DFT results

r2SCAN+rVV10//rev-vdW-DF2 run on the reaction Ti(NH3)I4* → Ti(NH2)I4* + H* on N/Ti-terminated TiN(100) (remark: the same calculation in rev-vdW-DF2 missed its lab check) finished: activation energy from the adsorbed reactant = 1.76 eV
r2SCAN+rVV10 on rev-vdW-DF2 geometries run on pristine m-WO3(001), ordered monolayer of the phosphonic acid C2H7O3P (R-PO(OH)2 → RPO3H* + H*, R = ethyl, H* on a surface anion) (remark: this kind of calculation missed its lab check; at one density or more, protons moved, so the layer isn't quite the equation's product) finished: grafting density that minimizes the energy per molecule (candidates 1.84 and 3.69) = 1.84 molecules/nm²
r2SCAN run on non-crystalline In–Ga–Zn oxide with [In]:[Ga]:[Zn] = 1:2:1, Ga atom (with a share of the trapped electrons; neighbours O at 1.84, 1.91 and 1.97 Å; nearest metal In at 2.55 Å; 2.6 Å from the defect) at an O vacancy holding one H (charge -1; as H on metal; the missing O was bonded to 1 In, 1 Ga and 1 Zn; nearest metals In at 2.0 Å, Zn at 2.1 Å, Ga at 2.6 Å, Ga at 3.2 Å and Zn at 3.5 Å) (remark: a learned potential made the glass; metals trap two of the electrons, and in HSE06 such forms are almost never as stable as charge +1; includes a lasting rearrangement of the glass) finished: ns(defect) − ns(no defect) within the same atom's sphere = 0.11
RPBE run on Ni in Fm-3m, B migration by the interstitial mechanism, path: the lowest for long-range travel (remark: this method missed its lab check) finished: ΔVm (> 0 if the migration barrier rises under compression) = 2.1 Å^3, minimum ∂Em/∂ε_biax over orientations, (111) plane, tensile strain positive = -152 meV/%, rate of change of the diffusion barrier with equibiaxial tensile strain in the (111) plane, highest value over orientations = 85 meV/%, (∂Em/∂ε)_min over orientations, uniaxial stress along [100], tension positive = -35 meV/%, largest (most positive) strain coefficient of the migration energy among orientations, under uniaxial tension along [100] = 49 meV/%
harmonic transition-state theory on optB88-vdW//rev-vdW-DF2 run on the reaction AlI4* → AlI3* + I* on Al-terminated θ-CuAl2(001) (remark: the same calculation in rev-vdW-DF2 missed its lab check on barriers; an adsorbate has partly split) finished: base-10 logarithm of the forward reaction rate constant in s⁻¹ at 200 °C = 10.9, base-10 logarithm of the forward reaction rate constant in s⁻¹ at 300 °C = 11.1, base-10 logarithm of the forward reaction rate constant in s⁻¹ at 400 °C = 11.2
optB88-vdW//rev-vdW-DF2 run on decomposition of chemisorbed or physisorbed AlHF to surface-bound AlH and F on Al/Ni-terminated NiAl(110) (remark: this method puts whole depositions too far uphill) finished: reaction energy with each species adsorbed separately = 0.72 eV
PBEsol ΔSCF on HSE06 geometries run on Si3N4 with an overlayer of SiO2, Si atom (bonded to 3 N at 1.80 to 2.12 Å; 3.4 Å from the defect's centre; 6.3 Å into the amorphous Si3N4 from the interface) at an N vacancy (charge -2; spin moment 1 μB; 4.6 Å into the amorphous Si3N4 from the interface) in a stack (remark: atoms' shifts narrowly missed their lab check; one small model of the interface; atoms move off their sites; the frozen core made Si's shifts 12% too large in test molecules) finished: silicon 2p chemical shift excluding final-state screening, referred to the average photoemission line inside the amorphous Si3N4 film without the defect = -2.13 eV, Si 2p binding energy shift arising from final-state effects, relative to the average line inside the amorphous Si3N4 in the absence of the defect = -0.21 eV
RPBE//rev-vdW-DF2 run on the reaction MoH2Cp2* + H* → MoH2(Cp)* + CpH* on Mo(110) (remark: this method puts whole depositions too far uphill) finished: reaction energy with each species adsorbed separately = -1.52 eV
r2SCAN+rVV10 run on amorphous SiO2 with one OH group to six Si (modelled as Si36O75H6), one CH4 molecule, at one cell's bottleneck, in a ring of 7 Si and 7 O atoms, centred 2.1 Å from the nearest atom of the undisturbed glass, closest contact H to O 2.04 Å (remark: the glass is a bond-switching model; counted from a lower form of the glass; a lower path may be missing) finished: hopping distance for the barrier crossing = 4.4 angstrom, maximum net host-atom displacement Δr_max for the jump = 0.7 angstrom, Em of that single hop from its higher-energy site (coarser settings) = 0.69 eV, single-hop migration barrier from the deeper site (coarser settings) = 1.77 eV
r2SCAN+rVV10//rev-vdW-DF2 run on the reaction CH3C(C)C(CH2)O* → CH3C(C)C(CH)O* + H* on Ru(0001) (remark: the same calculation in rev-vdW-DF2 missed its lab check) finished: activation energy from the adsorbed reactant = 0.78 eV
LAK on r2SCAN geometries run on amorphous In-Ga oxide (In:Ga = 2:1), Ga atom (neighbours O at 1.85, 1.90, 1.93, 1.94 and 2.02 Å; nearest metal In at 3.02 Å; 2.66 Å from the defect) at interstitial H (charge 0; as H on metal; nearest metals In at 2.1 Å, Ga at 2.7 Å, In at 2.8 Å, In at 3.2 Å and Ga at 3.2 Å) (remark: a learned potential made the glass; the structure isn't a minimum in HSE06; this form is never the stable one in HSE06) finished: spin-up minus spin-down s-electron count in the atomic PAW sphere = -0.003 electrons, p-projected spin density integrated over the atomic PAW sphere = -0.003 electrons, d-orbital spin population in the atom's PAW sphere = 0.000 electrons
ωB97M-V/SMD//B3LYP-D4 run on aqueous cleavage of the Si-Si bond of SiF-Si under the dimer of a nine-atom cage cut from Si(100) and capped with H (a cluster model of silicon) by water, 3 further explicit waters, in pure water, direct path with no adduct (remark: this method missed its lab check; a structure keeps a stray imaginary mode; the vibrations don't confirm a saddle) finished: Gibbs energy of the first transition state relative to the separated reactants (Si-O forms, Si-Si breaks and 2 H transfers, 25 °C) = 95.8 kJ/mol
RPBE//r2SCAN+rVV10 run on α-cristobalite SiO2(101) surface with a single-silanol density of 4.9 nm⁻², reaction O-Ru(EtCp)* + O3 → O-Ru(EtCpO3)* (oxidant's insertion; following O-H* + Ru(EtCp)(dmpd) → O-Ru(EtCp)* + Hdmpd; the grafted Ru is bonded to one O and one OH of the surface; dmpd = 2,4-dimethylpentadienyl), 1.63 nm² cell (remark: not checked against measurements; its electronic state is in doubt; the surface has already gained unpaired spins) finished: pre-reaction adsorption energy, negative when bound = -0.53 eV
DD-PBE0 on HSE06 geometries run on Ga1 In1 O4 Zn1 in P2/m, pair made of a F substitutional on O and a F interstitial, Ga and Zn ordered in rows, charge +2, spin 1, on the O site with 2 Ga and 2 Zn at a mean 1.99 Å, about C1 symmetry, nucleus: Zn with 5 O at 1.96 to 2.13 Å, 5.05 Å from the atom with the most spin (remark: the defect's images may have set the spin's place) finished: ⁶⁷Zn electric quadrupole coupling e²qQ/h = -12.1 MHz, ∫(ρ↑ − ρ↓) dV over the atom's Voronoi cell = 0.000 electrons
PBEsol run on rutile TiO2 with 2 Sc for Ti and 1 O vacancy in 8 formula units, lowest arrangement found, (110) film clamped to the lattice of SnO2, space group Cm, the ideal rutile cell's axes a ≤ b (remark: not checked against measurements; for one orientation of the dopants; undoped rutile TiO2 comes out much too soft; includes local shifts around the defects) finished: mean Ti polar displacement along the a axis = 0.031 angstrom, average polar displacement of Ti along b = 0.020 angstrom, mean polar displacement Δ_Ti along c = 0.000 angstrom
HSE06 at r2SCAN's lattice run on HfO2 in Pca21, N on O's site next to interstitial H, charge -2, at a 4-fold site of O, C1 symmetry, local vibrational mode: the 2nd highest of 3 finished: mode frequency (harmonic) = 1312 1/cm
r2SCAN run on non-crystalline In–Ga–Zn oxide with [In]:[Ga]:[Zn] = 1:1:4, O atom (bonded to 1 In, 1 Ga and 1 Zn; 2.96 Å from the defect) at an O vacancy holding one H (charge -1; as H on metal; the missing O was bonded to 1 Ga and 3 Zn; nearest metals Ga at 1.7 Å, Zn at 2.0 Å, Zn at 2.5 Å, Zn at 2.6 Å and Zn at 3.3 Å) (remark: not checked against measurements; a learned potential made the glass; it may ionize in a larger cell; metals trap two of the electrons, and in HSE06 such forms are almost never as stable as charge +1; includes a lasting rearrangement of the glass; without the cell's charged background, about 0.2 eV higher per unit of positive charge; with the core hole its sign may differ) finished: initial-state contribution to the O 1s binding energy shift from the average over O atoms in the defect-free film = -0.51 eV, initial-state ΔBE(O 1s) vs. the same atom without the defect = -0.12 eV
r2SCAN + harmonic transition-state theory run on O vacancy near the interface of nitrided SiO2 on Si(001), 1.2 Å into the amorphous SiO2 from interface 1, total charge 0, reaction: Si-Si + H2 → Si-H + H-Si (remark: one path at one site in one model; only H's modes are counted; no tunnelling; not checked against measurements) finished: hydrogen-to-deuterium isotope effect on the forward reaction rate at 125 °C = 1.6, hydrogen-to-deuterium isotope effect on the forward reaction rate at 400 °C = 1.8, KIE (kH/kD) of the reverse reaction at 125 °C = 2.5, KIE (kH/kD) of the reverse reaction at 400 °C = 1.9
transition-state theory on CCSD(T)//PBE0-D3(BJ) run on gas-phase reaction ZnH(SiH3) → Zn + SiH4 (remark: not checked against measurements) finished: log10 of the first-order rate coefficient at the high-pressure limit, in s⁻¹, at 200 °C = -16.8, log10 of the first-order rate coefficient at the high-pressure limit, in s⁻¹, at 300 °C = -11.5, log10 of the first-order rate coefficient at the high-pressure limit, in s⁻¹, at 400 °C = -7.7
PBEsol + Landauer transport run on S at the Σ9 (221)[1-10] symmetric tilt grain boundary in fcc Rh, interstitial, 4.62 solute atoms per nm² (remark: the same calculation in r2SCAN missed its lab check on pure metals' clean boundaries; may not be converged) finished: solute contribution to the specific grain boundary resistance = 0.098 fΩ m², resistance-area product = 0.505 fΩ m², 1 − T̄ (T̄ = mean electron transmission probability) = 53.1 %, ballistic Landauer conductance per unit area = 1.052 ×10¹⁵ S/m²
RPBE run on interstitial N at the Σ7 (321)[-111] symmetric tilt grain boundary in CsCl-type RuAl, one solute atom per 1.00 nm² (remark: not checked against measurements) finished: E_seg,min (bulk interstitial reference in RuAl, negative = bound) = -0.70 eV
a collision-limit estimate on r2SCAN-D4//PBE0-D3(BJ) run on the gas-phase reaction ZrF2(OH)2 → ZrF(OH)2 + F (remark: not checked against measurements) finished: log10(k∞,max/s⁻¹) at 200 °C = -54.5, log10(k∞,max/s⁻¹) at 300 °C = -42.1, log10(k∞,max/s⁻¹) at 400 °C = -33.4
LAK on r2SCAN geometries run on non-crystalline In–Ga–Zn oxide with [In]:[Ga]:[Zn] = 1:3:2, Ga atom (bonded to 4 O; 2.93 Å from the defect) at an O vacancy holding one H (charge -1; as H on metal; the missing O was bonded to 2 In and 1 Ga; nearest metals Ga at 1.8 Å, In at 1.8 Å, In at 2.0 Å, Ga at 3.2 Å and Ga at 3.2 Å) (remark: such values missed their lab check; a learned potential made the glass; it may ionize in a larger cell; metals trap two of the electrons, and in HSE06 such forms are almost never as stable as charge +1) finished: ⁷¹Ga quadrupole coupling constant (C_Q) = 14.3 MHz
r2SCAN + T-matrix and Boltzmann transport run on C in Fd-3m, Mg at a substitutional site, charge +1, 3 unpaired electrons, no free-carrier scattering (remark: this method missed its lab check on dopants that give free carriers; leaves out scattering by the defect's spin or reorientation) finished: phonon thermal conductivity at 300 K and a defect density of 1 × 10¹⁷ cm⁻³ = 2320 W/m-K, lattice thermal conductivity at 300 K for a defect concentration of 1 × 10¹⁸ cm⁻³ = 2190 W/m-K, κ_lat(300 K) at a defect concentration of 1×10¹⁹ cm⁻³ = 1590 W/m-K, lattice thermal conductivity κL (300 K, 1e20 defects/cm³) = 622 W/m-K
r2SCAN+rVV10//rev-vdW-DF2 run on reaction cyclo[CH2CH2CH2CH2CH2]* → cyclo[CH2CH2CH2CH2CH]* + H* on Si-terminated NiSi2(111) (remark: the same calculation in rev-vdW-DF2 missed its lab check) finished: activation energy from the adsorbed reactant = 1.36 eV, transition-state level on the energy profile, with the gas-phase reactant as zero = 0.95 eV
PBEsol ΔSCF on r2SCAN+rVV10 geometries run on clean (001) face of TiSi2 in the C54 structure, N atom (bonded to 2 H and N, and to Ti of the surface) of intact adsorbed N2H4, coverage 0.64 per nm² (remark: not checked against measurements; the thin slab distorts; the surface is metastable, as it has a lower form) finished: binding-energy shift ΔEB of the N 1s level from that of N bound to 2 H and one N in gaseous N2H4 after addition of the adsorbate-free surface's work function φ = -1.09 eV
r2SCAN run on Mo_Ti substitutional defect in amorphous Ti47N33O20, mean over sites (remark: not checked against measurements; a learned potential made the glass) finished: substitution energy relative to bulk Mo and bulk Ti = 2.53 eV
PBEsol + Boltzmann transport with a constant relaxation time run on S2 Sn1 Ta1 in P6_3/mmc, r2SCAN structure (remark: the same calculation in r2SCAN missed its lab check on Hall coefficients for a constant mean free path; may not be converged; so anisotropic that a polycrystal's value can lie far from the mean) finished: weak-field ordinary Hall coefficient at 295 K with the magnetic field along the a axis = 3.13 ×10⁻¹⁰ m³/C, ordinary Hall coefficient R0 in the low-field limit (T = 295 K, H ∥ c, negative for electrons) = 0.401 ×10⁻¹⁰ m³/C, ordinary ⟨RH⟩ (295 K, B → 0, orientation average) = 2.22 ×10⁻¹⁰ m³/C
scalar-relativistic MP2 run on lithium–yttrium neutral-atom pair in isolation, lowest electronic state found, spin-unrestricted (remark: unlike r2SCAN's) finished: twice the total spin projection (2S_z) at 0.4 Å = 2
ωB97M-V//ωB97X-D3(BJ) run on gas-phase dissociation ZrCp2Cl⁻ → ZrCp2 + Cl⁻ (remark: not checked against measurements; a ground state's spin is unsure) finished: ΔE of dissociation at 0 K = 2.17 eV
LC-ωPBE-D3(BJ)/SMD//B3LYP-D4 with no outer waters run on aqueous conversion of [Hf(CH4N2O)(OH)4(H2O)] (octahedral, singlet, ligand bound by 1 carbonyl O) to [Hf(CH4N2O)(OH)4(H2O)2] (pentagonal bipyramidal, singlet, ligand bound by 1 carbonyl O), balanced by liquid water; ligand, in any protonation state: urea (remark: not checked against measurements) finished: standard free energy change ΔG° at 25 °C = 43.4 kJ/mol
r2SCAN+rVV10 run on bare (111) face of copper, reaction Hf(NMe2)4 → Hf(NMe2)3* + NMe2* (Hf(NMe2)4 = tetrakis(dimethylamido)hafnium) at a full inhibitor layer of HCOOH (bound by HCOOH → CHO2* + ½ H2; 6.7 per nm²), 1.48 nm² cell (remark: the inhibitors move aside, over an unknown barrier) finished: interatomic distance between the reacting hafnium and nitrogen atoms at the transition state = 3.29 angstrom, interatomic distance between the reacting nitrogen and copper atoms at the transition state = 1.95 angstrom